FeMnNi (Fmm2, orthorhombic), +2% uniaxial deformation along [100] by GGA-PBE -> density of states N(E) averaged over approximately EF ± 0.4 eV 1.333 states/eV per atom, largest single-site spin moment (m_max) 2.055 μ_B, strain energy Es 2.233 meV per atom, axial stress under uniaxial loading (tensile positive) 3.130 GPa